{"compound": "amorphous In-Ga-Zn oxide (In:Ga:Zn = 1:4:1)", "system": "O atom (bonded to 2 In and 2 Ga; 3.48 Å from the defect) at interstitial H (charge -1; as a hydroxyl; nearest metals Ga at 2.3 Å, Ga at 2.5 Å, Ga at 2.5 Å, Ga at 2.9 Å and In at 3.3 Å)", "method": "DFT-r2SCAN", "remark": "such values missed their lab check; a learned potential made the glass; metals trap two of the electrons, and in HSE06 such forms are almost never as stable as charge +1; includes a lasting rearrangement of the glass", "¹⁷O C_Q [MHz]": 4.43, "ηQ": 0.30}